At the r2SCAN+rVV10 level, Mo<sub>4</sub>SSe<sub>7</sub> (#156) shows a cell volume per atom of 20.3 A^3/atom.
According to r²SCAN, CdZn<sub>5</sub>O<sub>6</sub> (#155) (remark: doubtful: the cell and its end members may not have kept one structure) has a formation energy referenced to the P63/mmc phases of CdO and ZnO of 26.28 meV per atom.